First-principles data

Calculations on AuBiSe2 (P3m1) with RPBE yield a density of states within about 0.2 eV of the Fermi level of 0.259 states/eV per atom and a mean Fermi velocity of 4.477 10⁵ m/s. With PBEsol, we obtain for NbW₆ (Fmmm, No. 69) (-3% strain along [100], no Poisson relaxation) (remark: doubtful: the k-mesh, or the interpolation on it, may be too coarse) a density of states within about 0.2 eV of the Fermi level of 0.407 states/eV per atom.